| crystal | symmetry | method | energy of formation [eV/atom] | experiment |
|---|---|---|---|---|
| NbNi3 | Pm-3m | PBEsol | -0.16 | NbNi3 (δ): formation enthalpy = -130 kJ/mol, or -0.33 eV/atom |
| orthorhombic CrHf$_{2}$N | Immm, orthorhombic | PET-OMat-S (machine-learned potential) | -0.68 | - |